DFT results

tetragonal potassium calcium antimonide K4CaSb2 (P-4m2) by GGA-PBE → theoretical density 2.75 g/cm^3, decomposition energy (negative if stable) 178 meV atom⁻¹, E_coh 1.95 eV/atom
orthorhombic UO2Cl2 (Pnma) by GGA-PBE → theoretical density 4.99 g/cm^3, decomposition energy (negative if stable) -42 meV atom⁻¹, E_coh 5.48 eV/atom [observed: density 5.43 g/cm³]
hexagonal actinium platinum silicide Ac2Pt3Si (P6/mmm) by r²SCAN → theoretical density 12.22 g/cm^3, E_coh 5.98 eV/atom, density of states at the Fermi energy 0.623 per eV per atom
orthorhombic Ga (Cmcm) by r²SCAN → theoretical density 6.39 g/cm^3, decomposition energy (negative if stable) 81 meV atom⁻¹, E_coh 2.76 eV/atom, density of states at the Fermi energy 0.31 per eV per atom [observed: Ga (Cmce): cohesive energy 277 kJ/mol (atomisation enthalpy); Ga (complex, Cmce): density 5.91 g/cm³ (298 K)]
tetragonal iron oxide Fe3O4 (I4_1md) by r²SCAN → theoretical density 5.25 g/cm^3, decomposition energy (negative if stable) -32 meV atom⁻¹, E_coh 5.26 eV/atom, density of states at the Fermi energy 0.12 per eV per atom [observed: Fe3O4 (Fd-3m): cohesive energy 3364 kJ/mol (298.15 K, atomisation enthalpy at 298 K); Fe3O4 (magnetite, inverse spinel, Fd-3m): density 5.18 g/cm³]
cubic Cs2CuCo(CN)6 (Fm-3m), treated as non-magnetic by r2SCAN+rVV10 → theoretical density 3.23 g/cm^3, E_coh 5.42 eV/atom
orthorhombic BaAgTiRuO6 (Pmm2) by r²SCAN → theoretical density 6.72 g/cm^3, decomposition energy (negative if stable) 83 meV atom⁻¹, E_coh 5.34 eV/atom
rhombohedral Ba2RuO3(BO3) (R-3m) by r²SCAN → theoretical density 5.92 g/cm^3, E_coh 5.72 eV/atom
tetragonal MnB4O6N (I-4m2) by r²SCAN → theoretical density 3.62 g/cm^3, E_coh 6.38 eV/atom
Mg4ReN5 (I4) by r²SCAN → theoretical density 5.74 g/cm^3, decomposition energy (negative if stable) 36 meV atom⁻¹, E_coh 4.61 eV/atom
half-Heusler LiAlGe by r²SCAN → theoretical density 3.33 g/cm^3, decomposition energy (negative if stable) -157 meV atom⁻¹, E_coh 3.37 eV/atom
NaTl2YCl6 (R-3) by r2SCAN+rVV10 → theoretical density 4.33 g/cm^3, decomposition energy (negative if stable) 22 meV atom⁻¹, E_coh 3.82 eV/atom
rock-salt DyS by r²SCAN → theoretical density 7.75 g/cm^3, decomposition energy (negative if stable) -46 meV atom⁻¹, density of states at the Fermi energy 0.42 per eV per atom
cubic barium calcium uranium oxide Ba2CaUO6 (Fm-3m) by r2SCAN+U → theoretical density 6.54 g/cm^3, decomposition energy (negative if stable) 27 meV atom⁻¹
CoICl (Pna21) by r²SCAN → theoretical density 3.71 g/cm^3, E_coh 3.06 eV/atom
orthorhombic sodium barium indium phosphide NaBaInP2 (Cmc2_1) by GGA-PBE → theoretical density 4.24 g/cm^3, decomposition energy (negative if stable) -16 meV atom⁻¹, E_coh 3.13 eV/atom
tetragonal BaBOF3 (P4_12_12) by r²SCAN → theoretical density 4.82 g/cm^3, E_coh 5.84 eV/atom
orthorhombic lithium lead oxide Li2PbO2 (Pmn2_1), treated as non-magnetic by r²SCAN → theoretical density 6.11 g/cm^3, E_coh 3.99 eV/atom
LaPdIn4 (Cmcm) by r²SCAN → theoretical density 8.08 g/cm^3, decomposition energy (negative if stable) -17 meV atom⁻¹, E_coh 3.57 eV/atom, density of states at the Fermi energy 0.32 per eV per atom
NbOsSb (F-43m) by r2SCAN+rVV10 → theoretical density 11.37 g/cm^3, decomposition energy (negative if stable) -121 meV atom⁻¹, E_coh 6.43 eV/atom
elpasolite Cs2KVF6 by GGA-PBE → theoretical density 4.01 g/cm^3, decomposition energy (negative if stable) -31 meV atom⁻¹, E_coh 4.36 eV/atom [observed: density 4.2 g/cm³ (elpasolite, powder)]
orthorhombic calcium nickel fluoride CaNiF5 (Immm) by r2SCAN+U → theoretical density 3.33 g/cm^3, decomposition energy (negative if stable) 28 meV atom⁻¹
hexagonal Sm5CuBi3 intermetallic (P-62m) by r²SCAN → theoretical density 9.44 g/cm^3, decomposition energy (negative if stable) 29 meV atom⁻¹, density of states at the Fermi energy 0.89 per eV per atom
hexagonal cesium iron fluoride CsFeF4 (P-62m) by r2SCAN+U → theoretical density 4.16 g/cm^3, decomposition energy (negative if stable) -21 meV atom⁻¹